Relaxed structures from a DFT study of an N vacancy near the interface of SiO2 on the polar faces of Al0.25Ga0.75N

They can include metastable forms and reference structures, such as a clean host or a free molecule. Learned potentials proposed many of the starting structures, and made any amorphous part.

A periodic cell (Al20Ga59H6N74O73Si33, charge -3), relaxed in r2SCAN:
265
Lattice="11.4786 0 0 -0.4415 11.4701 0 0.8757 -0.6175 24.9292" pbc="T T T"
N 2.234 8.883 0.411
N 8.433 7.211 0.492
N 4.545 11.093 0.539
N 9.325 4.175 0.648
N 6.182 4.921 0.71
N 3.231 5.76 0.68
N 0.098 6.472 0.671
N 5.359 7.967 0.665
N 1.757 0.431 0.786
N 7.137 1.907 0.849
N 0.956 3.422 0.796
N 10.68 9.588 0.804
N 7.694 10.356 0.81
N 10.288 1.166 0.886
N 4.06 2.772 0.859
Ga 3.641 0.917 1.188
Ga 7.965 5.43 1.25
Ga 10.233 7.739 1.227
Ga 4.031 9.35 1.241
Ga 11.079 4.724 1.317
Ga 1.859 7.073 1.254
Ga 7.152 8.544 1.311
Al 0.976 10.092 1.265
Ga 6.681 0.098 1.391
Al 0.508 1.687 1.421
Ga 8.92 2.41 1.394
Ga 2.705 4.016 1.391
Al 4.956 6.202 1.358
Al 9.407 10.88 1.405
Ga 5.832 3.192 1.474
N 3.567 0.977 3.1
N 11.09 4.719 3.249
N 7.966 5.463 3.216
N 4.945 6.24 3.243
N 1.916 7.062 3.225
N 10.214 7.74 3.183
N 7.1 8.498 3.235
N 4.057 9.29 3.223
N 1.039 10.007 3.157
N 6.637 0.086 3.328
N 0.521 1.687 3.269
N 8.872 2.416 3.324
N 2.718 4.058 3.306
N 9.367 10.813 3.263
N 5.835 3.223 3.371
Ga 1.862 0.374 3.818
Ga 10.72 9.525 3.841
Ga 10.236 1.142 3.904
Ga 4.026 2.7 3.891
Ga 0.957 3.466 3.917
Ga 9.317 4.216 3.915
Al 6.251 4.985 3.911
Al 3.198 5.786 3.892
Ga 0.112 6.508 3.863
Ga 8.456 7.234 3.884
Al 5.362 8.018 3.865
Al 2.349 8.814 3.887
Ga 7.578 10.292 3.913
Ga 7.105 1.862 3.983
Ga 4.345 11.194 4.064
N 1.813 0.358 5.747
N 5.409 7.928 5.75
N 10.239 1.119 5.817
N 4.034 2.708 5.821
N 0.932 3.465 5.835
N 9.38 4.19 5.846
N 6.285 4.923 5.793
N 3.18 5.768 5.781
N 0.163 6.46 5.815
N 8.49 7.215 5.817
N 2.45 8.783 5.791
N 10.758 9.496 5.765
N 7.66 10.262 5.834
N 7.076 1.729 5.904
Ga 3.68 0.8 6.221
Ga 0.535 1.641 6.425
Ga 8.88 2.358 6.443
Ga 2.716 3.978 6.446
Al 11.126 4.705 6.436
Al 1.917 7.024 6.417
Ga 10.266 7.736 6.434
Ga 1.05 10.027 6.416
Ga 9.423 10.772 6.42
Al 6.678 -0.134 6.531
Ga 5.828 3.136 6.475
Ga 8.025 5.441 6.508
Ga 4.966 6.195 6.5
Ga 7.14 8.488 6.478
Al 4.3 9.28 6.512
N 3.649 0.827 8.272
N 0.579 1.58 8.341
N 11.133 4.661 8.31
N 1.893 6.944 8.298
N 1.016 10.056 8.344
N 9.395 10.761 8.338
N 6.75 0.091 8.41
N 8.925 2.382 8.35
N 5.818 3.197 8.425
N 2.775 3.899 8.376
N 10.235 7.734 8.358
N 7.105 8.447 8.433
N 4.129 9.15 8.403
N 7.985 5.413 8.451
N 5.019 6.196 8.484
Al 1.887 0.33 8.943
Ga 10.257 1.089 8.94
Al 4.072 2.617 8.897
Ga 0.097 6.459 8.929
Ga 7.168 1.881 9.018
Ga 0.988 3.376 9.001
Ga 9.375 4.152 9.014
Ga 2.319 8.754 8.991
Ga 10.738 9.515 9.045
Ga 7.628 10.25 8.993
Ga 4.528 10.977 8.958
Al 6.276 4.915 9.14
Ga 3.222 5.677 9.052
Ga 8.483 7.211 9.088
Al 5.398 7.955 9.15
N 1.855 0.43 10.809
N 10.234 1.114 10.845
N 4.066 2.635 10.766
N 0.131 6.479 10.843
N 0.952 3.329 10.932
N 9.397 4.088 10.933
N 2.339 8.663 10.873
N 10.656 9.513 10.947
N 7.606 10.276 10.902
N 7.221 1.886 10.952
N 3.166 5.682 11.05
N 8.487 7.187 11.02
N 4.469 10.957 10.985
N 6.283 4.898 11.107
N 5.375 8.004 11.088
Ga 3.613 0.851 11.247
Al 1.849 6.974 11.24
Ga 9.376 10.796 11.433
Ga 6.703 0.093 11.501
Al 0.513 1.545 11.462
Al 8.968 2.347 11.549
Ga 11.177 4.683 11.488
Ga 5.794 3.046 11.577
Ga 2.72 3.828 11.632
Al 3.941 9.196 11.647
Ga 8.137 5.386 11.689
Ga 10.282 7.753 11.68
Ga 7.2 8.508 11.657
Ga 4.95 6.204 11.809
Ga 0.95 10.027 12.099
O 11.681 1.174 13.132
O 5.324 2.175 13.143
H 2.78 3.674 13.156
O 11.427 5.123 13.238
H 10.425 7.765 13.201
O 6.899 -0.118 13.276
O 9.21 2.154 13.264
O 3.379 8.972 13.292
O 8.731 5.283 13.417
O 7.575 8.905 13.422
O 5.01 6.195 13.665
O 9.089 11.077 13.713
Si 10.276 1.135 13.911
Si 7.527 10.405 13.989
Si 10.144 5.242 14.187
Si 5.406 2.375 14.724
Si 3.291 9.144 14.882
O 6.507 3.561 14.983
Si 4.385 6.311 15.139
O 3.899 2.716 15.23
O 10.277 4.008 15.239
O 10.21 6.535 15.218
O 4.272 10.388 15.156
O 3.14 5.244 15.262
O 10.678 1.464 15.459
O 3.78 7.755 15.516
O 6.99 10.448 15.534
O 5.906 1.158 15.669
O 1.298 3.221 15.656
O 1.901 9.408 15.748
Si 2.824 3.756 15.816
Si 5.515 11.039 15.924
Si 11.207 2.929 15.963
O 7.993 5.469 16.123
Si 7.342 3.971 16.287
O 5.428 6.161 16.408
Si 9.131 6.622 16.393
O 8.714 8.199 16.607
O 10.956 9.655 16.714
O 8.389 2.856 16.818
Si 1.038 9.359 17.111
O 3.099 3.819 17.398
Si 9.518 9.356 17.419
O 6.284 4.043 17.535
O 5.222 10.662 17.468
O 10.873 3.005 17.571
O 8.618 10.68 17.741
Si 5.85 5.568 17.856
O 9.713 6.207 17.858
O 1.106 7.943 17.96
Si 9.347 2.884 18.132
O 1.559 10.527 18.153
O 7.141 6.189 18.674
Si 3.251 4.628 18.759
O 4.567 5.58 18.832
O 9.924 8.851 18.914
Si 5.554 -0.381 19.006
O 9.19 1.528 18.985
O 1.971 5.587 18.965
Si 8.683 5.723 19.014
Si 8.607 0.032 19.089
O 8.891 4.112 19.109
O 4.588 0.923 19.154
Si 1.502 7.093 19.298
O 7.04 0.095 19.396
Si 1.781 -0.372 19.661
O 2.143 1.193 19.849
O 3.426 3.446 19.83
O 4.607 9.771 19.839
O 2.745 7.864 19.988
Si 3.615 1.867 20.06
O 11.293 10.844 20.095
Si 10.08 9.798 20.224
O 9.115 6.43 20.397
O 11.759 6.856 20.369
O 8.777 10.724 20.379
Si 3.381 9.161 20.716
O 2.257 10.323 20.742
Si 10.372 7.109 21.154
O 10.264 8.708 21.38
O 4.279 1.9 21.524
O 5.729 -0.251 22.087
O 3.66 8.712 22.258
Si 5.197 1.163 22.601
O 10.198 6.496 22.681
O 6.16 8.652 23.116
O 5.306 4.203 23.205
O 1.551 7.321 23.186
O 10.128 1.939 23.327
O 6.402 1.953 23.343
O 8.735 4.123 23.319
O 11.461 4.255 23.264
O 2.716 4.739 23.295
O 1.472 0.899 23.396
O 7.395 6.292 23.385
O 8.148 -0.532 23.507
O 4.669 6.629 23.492
Si 2.659 8.417 23.528
O 8.732 8.368 23.513
Ga 5.968 10.378 23.529
O 1.92 9.882 23.573
O 10.274 10.39 23.59
O 4.057 0.654 23.72
Ga 6.979 3.743 23.711
Ga 1.143 5.591 23.662
Si 8.948 6.79 23.692
Si 10.154 3.478 23.766
Si 4.164 5.108 23.817
Si 6.128 7.263 23.822
Ga 11.215 0.631 23.851
Si 2.619 -0.043 23.971
Si 8.801 9.896 23.973
H 1.857 2.802 24.7
H 11.506 9.057 24.712
H 7.974 1.233 24.755
H 5.044 2.262 24.783

A periodic cell (Al20Ga59H6N74O73Si33, charge -1), relaxed in r2SCAN:
265
Lattice="11.4786 0 0 -0.4415 11.4701 0 0.8757 -0.6175 24.9292" pbc="T T T"
N 2.266 8.869 0.444
N 8.467 7.191 0.5
N 4.581 11.089 0.564
N 9.364 4.163 0.691
N 6.214 4.912 0.748
N 3.263 5.751 0.723
N 0.135 6.463 0.717
N 5.388 7.96 0.696
N 1.802 0.426 0.816
N 0.994 3.412 0.836
N 10.717 9.579 0.845
N 7.734 10.348 0.85
N 10.325 1.151 0.922
N 7.178 1.899 0.883
N 4.1 2.761 0.887
Ga 3.681 0.909 1.203
Ga 10.265 7.728 1.248
Ga 8.001 5.42 1.27
Ga 1.895 7.066 1.287
Ga 7.191 8.532 1.323
Ga 4.064 9.343 1.252
Al 1.016 10.085 1.288
Ga 6.721 0.088 1.406
Al 0.547 1.675 1.447
Ga 8.963 2.398 1.426
Ga 2.746 4.004 1.418
Ga 11.117 4.714 1.35
Al 4.992 6.195 1.385
Al 9.444 10.87 1.442
Ga 5.873 3.182 1.5
N 3.609 0.971 3.125
N 10.258 7.734 3.22
N 4.099 9.284 3.25
N 1.084 10 3.195
N 0.567 1.673 3.304
N 2.765 4.046 3.343
N 11.137 4.709 3.291
N 8.015 5.457 3.251
N 4.99 6.236 3.28
N 1.96 7.055 3.273
N 7.147 8.491 3.264
N 9.413 10.804 3.31
N 6.684 0.076 3.357
N 8.922 2.403 3.368
N 5.885 3.213 3.407
Ga 1.907 0.365 3.84
Ga 10.287 1.131 3.94
Ga 4.077 2.692 3.909
Ga 1.004 3.452 3.94
Ga 9.363 4.207 3.938
Al 6.3 4.98 3.928
Al 3.245 5.778 3.914
Ga 0.155 6.5 3.886
Ga 8.5 7.229 3.909
Al 5.408 8.016 3.881
Al 2.396 8.807 3.917
Ga 10.768 9.516 3.869
Ga 7.623 10.283 3.939
Ga 7.154 1.849 4.006
Ga 4.388 11.181 4.03
N 1.887 0.347 5.786
N 6.338 4.929 5.822
N 3.236 5.758 5.815
N 5.458 7.953 5.782
N 2.502 8.778 5.846
N 10.815 9.492 5.814
N 10.309 1.106 5.871
N 7.139 1.723 5.941
N 4.099 2.681 5.851
N 0.987 3.447 5.869
N 9.434 4.182 5.883
N 0.21 6.452 5.859
N 8.543 7.219 5.861
N 7.704 10.263 5.88
Ga 3.773 0.759 6.214
Ga 2.774 3.957 6.447
Al 1.966 7.008 6.429
Ga 1.105 10.029 6.441
Ga 0.612 1.625 6.461
Ga 8.943 2.349 6.465
Ga 5.891 3.134 6.48
Al 11.182 4.69 6.452
Ga 8.083 5.44 6.524
Ga 5.023 6.206 6.505
Ga 10.319 7.733 6.463
Ga 7.191 8.488 6.51
Ga 9.476 10.763 6.451
Al 6.742 -0.118 6.583
Al 4.352 9.297 6.55
N 3.725 0.825 8.305
N 11.201 4.646 8.339
N 1.947 6.929 8.333
N 0.674 1.556 8.407
N 9.003 2.366 8.384
N 5.891 3.193 8.44
N 2.83 3.888 8.385
N 10.3 7.746 8.416
N 1.097 10.06 8.415
N 9.475 10.741 8.395
N 6.84 0.091 8.474
N 8.055 5.417 8.482
N 5.085 6.205 8.509
N 7.161 8.446 8.489
N 4.196 9.15 8.46
Al 4.141 2.615 8.882
Ga 0.141 6.437 8.941
Ga 2.399 8.721 8.932
Al 2.007 0.341 8.975
Ga 10.335 1.079 8.969
Ga 7.241 1.891 9.043
Ga 1.053 3.366 9.027
Ga 9.439 4.142 9.02
Ga 3.298 5.651 9.03
Ga 7.705 10.24 9.035
Ga 4.605 10.997 8.968
Al 6.338 4.911 9.133
Ga 8.54 7.21 9.116
Ga 10.813 9.513 9.068
Al 5.456 7.956 9.19
N 4.111 2.672 10.739
N 10.324 1.093 10.879
N 9.459 4.076 10.937
N 0.177 6.455 10.87
N 2.375 8.649 10.88
N 2.013 0.358 10.951
N 7.286 1.895 10.998
N 1.016 3.279 10.978
N 3.228 5.683 11.026
N 7.73 10.249 10.954
N 4.561 10.989 11.004
N 6.336 4.898 11.1
N 8.565 7.21 11.064
N 10.854 9.548 11.074
Al 1.899 6.914 11.194
N 5.378 8.04 11.181
Ga 3.818 0.948 11.446
Ga 6.817 0.084 11.512
Al 0.58 1.505 11.541
Ga 11.225 4.642 11.52
Ga 9.467 10.803 11.528
Al 9.048 2.343 11.565
Ga 5.837 3.047 11.571
Ga 2.781 3.842 11.632
Al 3.971 9.308 11.648
Ga 1.2 10.027 11.553
Ga 8.183 5.373 11.666
Ga 10.363 7.711 11.743
Ga 7.252 8.504 11.72
Ga 5 6.179 11.807
O 5.106 1.994 13.04
O 2.714 9.752 13.112
O 11.753 0.918 13.168
H 2.841 3.724 13.153
O 6.967 -0.091 13.292
O 9.358 2.117 13.258
O 11.411 5.107 13.266
H 10.579 7.831 13.256
O 8.711 5.234 13.39
O 7.556 8.889 13.492
O 5.018 6.009 13.639
O 9.117 11.019 13.765
Si 10.339 1.055 13.958
Si 7.53 10.395 14.05
Si 10.105 5.217 14.19
Si 5.24 2.28 14.642
O 3.314 7.698 14.616
Si 3.034 9.28 14.676
O 6.416 3.421 14.783
O 4.416 10.049 14.936
Si 4.167 6.353 14.96
O 3.77 2.725 15.163
O 10.175 3.99 15.239
O 3.009 5.237 15.239
O 10.124 6.536 15.176
O 10.675 1.442 15.493
O 5.646 1.026 15.568
O 6.95 10.477 15.575
O 1.183 3.231 15.681
Si 2.714 3.753 15.818
O 1.906 9.531 15.816
O 7.779 5.588 15.909
Si 5.406 10.925 15.863
Si 11.098 2.94 16.01
Si 7.15 4.072 16.078
O 5.067 6.58 16.333
Si 8.978 6.666 16.289
O 8.663 8.264 16.52
O 10.937 9.665 16.652
O 8.161 3.004 16.753
O 5.951 4.27 17.161
Si 0.987 9.393 17.159
O 2.988 3.804 17.39
Si 9.489 9.394 17.356
O 4.921 10.582 17.361
O 10.656 3.047 17.581
O 8.627 10.746 17.641
Si 5.611 5.77 17.666
O 9.496 6.186 17.751
O 1.076 7.937 17.916
Si 9.101 2.966 18.084
O 1.463 10.538 18.226
O 6.941 6.286 18.493
Si 3.146 4.629 18.747
O 4.404 5.656 18.727
Si 5.393 -0.445 18.914
O 8.912 1.591 18.891
Si 8.453 5.786 18.927
O 9.888 8.907 18.854
Si 8.493 0.043 18.974
O 1.841 5.556 18.981
O 4.5 0.902 19.114
O 8.612 4.173 19.069
O 6.918 -0.05 19.187
Si 1.386 7.077 19.286
Si 1.702 -0.357 19.745
O 3.412 3.45 19.806
O 4.47 9.735 19.793
O 2.099 1.2 19.925
O 2.604 7.841 20.019
Si 3.586 1.867 20.066
Si 9.973 9.84 20.19
O 11.208 10.871 20.163
O 8.915 6.507 20.292
O 11.582 6.885 20.281
O 8.676 10.782 20.28
Si 3.282 9.129 20.726
O 2.174 10.306 20.803
Si 10.195 7.128 21.075
O 10.072 8.724 21.332
O 4.316 1.898 21.499
O 5.759 -0.255 22.084
O 3.64 8.675 22.247
Si 5.221 1.161 22.594
O 10.09 6.469 22.58
O 6.148 8.649 23.145
O 5.325 4.199 23.243
O 1.546 7.316 23.23
O 11.458 4.29 23.299
O 2.735 4.718 23.341
O 1.498 0.888 23.434
O 6.422 1.948 23.351
O 10.165 1.936 23.367
O 8.755 4.121 23.375
O 7.38 6.275 23.41
O 8.182 -0.545 23.542
O 4.664 6.628 23.535
Ga 5.998 10.383 23.533
O 8.729 8.348 23.572
Si 2.677 8.396 23.55
O 1.959 9.87 23.619
O 10.307 10.366 23.621
O 4.084 0.656 23.721
Ga 6.997 3.732 23.736
Ga 1.173 5.584 23.699
Si 8.938 6.762 23.693
Si 10.18 3.475 23.804
Si 6.13 7.26 23.849
Ga 11.241 0.612 23.878
Si 4.182 5.099 23.856
Si 2.655 -0.05 23.995
Si 8.832 9.879 24.008
H 1.897 2.793 24.739
H 8.021 1.229 24.788
H 5.086 2.247 24.81
H 11.538 9.053 24.753

A periodic cell (Al20Ga59H6N74O73Si33, charge -4, net moment 1 μB), relaxed in r2SCAN:
265
Lattice="11.4786 0 0 -0.4415 11.4701 0 0.8757 -0.6175 24.9292" pbc="T T T"
N 2.236 8.817 0.358
N 8.469 7.167 0.47
N 4.594 11.019 0.527
N 9.372 4.139 0.638
N 5.424 7.891 0.6
N 6.213 4.869 0.704
N 3.269 5.688 0.672
N 0.123 6.428 0.654
N 1.861 0.386 0.838
N 7.194 1.891 0.809
N 1.008 3.369 0.821
N 10.719 9.554 0.804
N 7.761 10.304 0.774
N 10.35 1.115 0.903
N 4.101 2.642 0.947
Ga 4.054 9.238 1.147
Ga 7.999 5.388 1.241
Ga 1.89 7.007 1.24
Ga 10.264 7.701 1.222
Ga 6.756 0.067 1.323
Ga 11.125 4.678 1.317
Al 4.99 6.158 1.349
Ga 7.18 8.508 1.291
Al 1.017 10.043 1.272
Ga 3.742 0.782 1.377
Ga 8.975 2.374 1.389
Ga 2.766 3.94 1.422
Al 9.444 10.838 1.425
Al 0.575 1.63 1.458
Ga 5.875 3.142 1.488
N 4.013 9.082 3.041
N 6.753 0.097 3.222
N 11.125 4.672 3.246
N 7.987 5.439 3.209
N 4.967 6.186 3.237
N 1.905 6.967 3.202
N 10.225 7.71 3.178
N 7.103 8.482 3.217
N 1.05 9.969 3.161
N 3.739 0.784 3.318
N 0.604 1.625 3.304
N 8.938 2.404 3.312
N 2.775 3.967 3.338
N 9.394 10.786 3.28
N 5.865 3.194 3.384
Al 5.345 7.989 3.828
Al 2.337 8.732 3.82
Ga 1.954 0.307 3.912
Ga 10.287 1.117 3.915
Ga 7.16 1.852 3.947
Ga 0.995 3.423 3.941
Ga 9.348 4.203 3.911
Al 6.267 4.959 3.913
Al 3.216 5.726 3.89
Ga 0.113 6.465 3.86
Ga 8.454 7.223 3.87
Ga 10.735 9.5 3.85
Ga 7.582 10.291 3.909
Ga 4.089 2.596 3.982
Ga 4.593 10.852 4.141
N 5.33 8.015 5.738
N 2.285 8.694 5.723
N 1.907 0.361 5.825
N 10.263 1.133 5.831
N 9.393 4.246 5.844
N 6.264 4.981 5.797
N 3.165 5.757 5.779
N 0.115 6.449 5.814
N 8.448 7.262 5.806
N 10.698 9.526 5.776
N 7.17 1.913 5.871
N 4.044 2.667 5.898
N 0.934 3.463 5.861
N 7.521 10.354 5.85
Al 4.015 9.351 6.293
Al 6.595 0.192 6.434
Ga 0.582 1.623 6.447
Ga 8.939 2.428 6.442
Al 11.125 4.712 6.449
Al 1.861 6.982 6.399
Ga 10.236 7.753 6.425
Ga 1.016 10.044 6.415
Ga 9.347 10.803 6.42
Ga 5.818 3.193 6.49
Ga 2.73 3.958 6.462
Ga 8.011 5.478 6.5
Ga 4.937 6.257 6.49
Ga 7.08 8.537 6.451
Ga 3.849 0.703 6.573
N 6.702 0.13 8.344
N 11.115 4.691 8.329
N 1.868 6.979 8.286
N 4.129 9.243 8.257
N 0.979 10.089 8.348
N 9.358 10.8 8.34
N 0.547 1.611 8.374
N 8.904 2.424 8.358
N 2.747 3.952 8.403
N 7.964 5.452 8.448
N 10.205 7.76 8.351
N 7.077 8.492 8.407
N 5.789 3.248 8.452
N 4.989 6.246 8.48
N 3.552 0.932 8.607
Ga 10.226 1.132 8.944
Ga 0.075 6.497 8.93
Ga 2.322 8.805 8.93
Al 1.804 0.35 9.031
Ga 7.136 1.921 9.009
Al 4.04 2.712 8.987
Ga 0.969 3.407 9.023
Ga 9.351 4.192 9.024
Ga 10.704 9.539 9.029
Ga 7.575 10.304 8.95
Ga 4.487 11.036 8.956
Al 6.253 4.97 9.142
Ga 3.193 5.728 9.056
Ga 8.45 7.254 9.071
Al 5.358 8.023 9.086
N 4.031 2.732 10.85
N 11.59 6.531 10.849
N 2.351 8.719 10.809
N 1.768 0.417 10.902
N 10.197 1.159 10.858
N 7.188 1.926 10.945
N 9.371 4.132 10.947
N 10.617 9.551 10.935
N 7.559 10.327 10.872
N 0.928 3.364 10.96
N 8.457 7.232 11.006
N 5.346 8.056 11.049
N 4.447 10.997 10.985
Ga 3.562 0.9 11.137
N 6.263 4.953 11.114
N 3.135 5.744 11.062
Al 1.831 7.052 11.224
Ga 9.332 10.834 11.375
Ga 6.663 0.139 11.508
Al 0.467 1.589 11.507
Ga 11.156 4.731 11.489
Al 8.93 2.388 11.56
Ga 5.777 3.101 11.601
Ga 7.167 8.558 11.624
Al 3.923 9.247 11.626
Ga 2.683 3.903 11.685
Ga 8.112 5.438 11.691
Ga 10.248 7.798 11.675
Ga 4.923 6.262 11.798
Ga 0.903 10.066 12.107
O 11.629 1.217 13.173
O 5.366 2.21 13.164
H 2.697 3.794 13.213
O 11.399 5.16 13.245
H 10.359 7.794 13.199
O 6.88 -0.086 13.28
O 9.159 2.182 13.279
O 3.364 8.975 13.27
O 8.703 5.324 13.427
O 7.547 8.938 13.395
O 4.987 6.219 13.667
O 9.053 11.108 13.775
Si 10.22 1.164 13.94
Si 7.502 10.429 13.989
Si 10.118 5.278 14.19
Si 5.398 2.396 14.738
Si 3.271 9.164 14.857
O 6.484 3.592 15.018
Si 4.376 6.338 15.145
O 4.233 10.426 15.129
O 3.879 2.733 15.218
O 10.258 4.046 15.249
O 10.191 6.566 15.228
O 3.132 5.272 15.301
O 10.634 1.504 15.487
O 3.78 7.789 15.513
O 6.948 10.445 15.531
O 5.885 1.176 15.692
O 1.279 3.253 15.677
O 1.885 9.419 15.732
Si 2.814 3.772 15.822
Si 5.481 11.05 15.913
Si 11.183 2.965 15.975
O 7.975 5.495 16.138
Si 7.328 3.997 16.311
O 5.413 6.189 16.425
Si 9.114 6.645 16.403
O 8.694 8.221 16.614
O 10.949 9.664 16.704
O 8.374 2.88 16.835
Si 1.03 9.363 17.098
O 3.112 3.799 17.404
Si 9.513 9.376 17.413
O 5.185 10.644 17.452
O 10.855 3.042 17.587
O 6.277 4.069 17.563
O 8.622 10.707 17.73
Si 5.834 5.593 17.872
O 9.695 6.225 17.866
O 1.101 7.938 17.934
Si 9.331 2.906 18.148
O 1.55 10.524 18.15
O 7.124 6.219 18.689
Si 3.246 4.614 18.762
O 4.55 5.584 18.846
O 1.958 5.57 18.939
O 9.922 8.869 18.905
Si 5.54 -0.395 18.989
O 9.171 1.545 18.995
Si 8.666 5.746 19.025
Si 8.601 0.042 19.084
O 4.582 0.914 19.129
O 8.87 4.134 19.124
Si 1.5 7.082 19.268
O 7.03 0.082 19.368
Si 1.782 -0.382 19.665
O 3.422 3.435 19.838
O 4.596 9.76 19.827
O 2.16 1.176 19.875
O 2.75 7.843 19.95
Si 3.634 1.855 20.065
O 11.287 10.861 20.09
Si 10.08 9.807 20.221
O 11.756 6.85 20.333
O 9.108 6.456 20.4
O 8.772 10.728 20.371
Si 3.377 9.132 20.704
O 2.241 10.283 20.735
Si 10.386 7.109 21.146
O 10.287 8.709 21.365
O 4.348 1.879 21.502
O 5.757 -0.295 22.076
O 3.653 8.662 22.236
Si 5.247 1.128 22.593
O 10.239 6.466 22.657
O 1.529 7.303 23.147
O 6.177 8.596 23.073
O 5.327 4.12 23.205
O 11.488 4.222 23.236
O 6.465 1.898 23.331
O 10.197 1.89 23.326
O 8.768 4.055 23.31
O 2.741 4.721 23.278
O 7.45 6.238 23.319
O 1.542 0.881 23.472
O 4.721 6.554 23.459
O 8.766 8.325 23.478
Si 2.648 8.385 23.513
Ga 5.998 10.322 23.515
O 10.32 10.361 23.549
O 7.74 10.876 23.489
Ga 1.161 5.564 23.647
O 1.967 9.879 23.584
O 4.111 0.652 23.71
Ga 7.009 3.683 23.717
Si 8.987 6.749 23.672
Si 10.196 3.432 23.759
Si 4.197 5.047 23.81
Si 6.179 7.198 23.771
Ga 11.279 0.586 23.876
Si 8.855 9.85 23.948
Si 2.704 -0.061 24.021
H 8.029 1.259 24.714
H 1.912 2.732 24.726
H 11.535 9.03 24.713
H 5.041 2.041 24.864
